compound  system  method  remark  NQCC C_Q for ¹⁷O [MHz]  quadrupolar asymmetry parameter ηQ
low-density amorphous InGaZnO4 (5.53 g/cm³)  O atom (bonded to 1 In, 1 Ga and 1 Zn; 3.25 Å from the defect) at an O vacancy (charge 0; the missing O was bonded to 1 Ga and 2 Zn; nearest metals Zn at 1.7 Å, Ga at 1.9 Å, Zn at 2.5 Å, Zn at 3.3 Å and Ga at 3.8 Å)  r2SCAN  such values missed their lab check; a learned potential made the glass; it may ionize in a larger cell  3.90  0.58